Calculated properties

Within r2SCAN, Sr3Sc2O6 (I4/mmm, tetragonal) is found to have a calculated density of 4.513 g/cm^3, a mean NN distance of 2.137 Å, a lattice parameter along the a axis of 4.057 Å, a lattice parameter c of 20.07 Å and an average Sc-site bond length (5 nearest neighbors) of 2.041 Å.